DFT results

In<sub>3</sub>Ti<sub>5</sub> (space group Cmmm, no. 65), Sn<sub>In</sub> center (next to 4 In and 8 Ti), 1/12 substitution by PET-OMat-S (machine-learned potential) -> substitution energy E<sub>sub</sub> -0.30 eV
GaIn<sub>3</sub>As<sub>4</sub> (space group Pmm2, no. 25), Al<sub>In</sub> center (site 2 of 2), 1/12 substitution by HSE06 hybrid DFT -> substitution energy E<sub>sub</sub> -0.47 eV
Pd<sub>6</sub>BaGe<sub>4</sub> (space group P-6m2, no. 187), Sn<sub>Ge</sub> center (9-fold site), 1/12 substitution by r2SCAN meta-GGA -> substitution energy E<sub>sub</sub> 0.00 eV
AuPdSrSi<sub>2</sub> (space group I-4m2, no. 119), In<sub>Si</sub> center, 1/10 substitution by r2SCAN meta-GGA -> substitution energy E<sub>sub</sub> 0.01 eV